rev-vdW-DF2 gives Ta in place of one Si atom 4.5 Å below the Si-terminated hexagonal MoSi2(10-11) surface a Ta height above the topmost atoms of the clean surface of -4.51 Å, a Ta off-centering distance of 0.08 Å, a Ta–Mo NN distance of 2.64 Å, a Ta–Si NN distance of 2.67 Å, a net Bader charge of Ta of 0.84 e and a maximum host-atom displacement Δr<sub>max</sub> of 0.14 Å. rev-vdW-DF2 predicts that Ta in place of one Mo atom 4.6 Å below the Mo(100) surface has a Ta height above the topmost atoms of the clean surface of -4.59 Å, a Ta off-centering distance of 0.01 Å, a Ta–Mo NN distance of 2.74 Å, a net Bader charge of Ta of 0.53 e and a maximum host-atom displacement Δr<sub>max</sub> of 0.03 Å.